When VSiF6 (space group R-3) is calculated with HSE06 hybrid DFT, the optical permittivity ε_opt is 2.07, the refractive index is 1.44, the optical birefringence is 0.006, the sub-gap reflectivity R is 0.032 and the electronic polarizability volume is 5.77 Å³ per formula unit. We ran HSE06 hybrid DFT on Cd3ZnO4 (space group Pmn21) and found that its optical permittivity ε_opt is 4.47, its refractive index is 2.12, its optical birefringence is 0.003, its sub-gap reflectivity R is 0.128 and its electronic polarizability volume is 15.4 Å³ per formula unit. We ran r2SCAN meta-GGA on Hf(AsO4)F (space group C2/m) and found that its optical permittivity ε_opt is 3.35, its ε0 − ε∞ is 8.19, its refractive index is 1.83, its optical birefringence is 0.055, its sub-gap reflectivity R is 0.086 and its electronic polarizability volume is 9.40 Å³ per formula unit. We ran r²SCAN and r²SCAN+rVV10 on stibioclaudetite (SbAsO3) (space group P21/c) and found that its optical permittivity ε_opt is 4.30, its ε0 − ε∞ is 5.14, its refractive index is 2.07, its optical birefringence is 0.137, its sub-gap reflectivity R is 0.122 and its electronic polarizability volume is 9.92 Å³ per formula unit. We ran r2SCAN meta-GGA on Sr2B2O5 (strontium pyroborate) (space group P-1) and found that its optical permittivity ε_opt is 2.69, its ε0 − ε∞ is 4.28, its refractive index is 1.64, its optical birefringence is 0.086, its sub-gap reflectivity R is 0.059 and its electronic polarizability volume is 10.8 Å³ per formula unit. When C8H6CdClN3O3S (space group P21) is calculated with HSE06 hybrid DFT, the optical permittivity ε_opt is 2.86, the refractive index is 1.69, the optical birefringence is 0.200, the sub-gap reflectivity R is 0.066 and the electronic polarizability volume is 23.7 Å³ per formula unit. We ran HSE06 hybrid DFT on C4H6ClLiN2 (space group Pca21) and found that its optical permittivity ε_opt is 2.24, its refractive index is 1.50, its optical birefringence is 0.135, its sub-gap reflectivity R is 0.040 and its electronic polarizability volume is 11.9 Å³ per formula unit. When Ho(SeO3)Cl (space group Pnma) is calculated with HSE06 hybrid DFT, the optical permittivity ε_opt is 3.06, the refractive index is 1.75, the optical birefringence is 0.090, the sub-gap reflectivity R is 0.074 and the electronic polarizability volume is 10.7 Å³ per formula unit.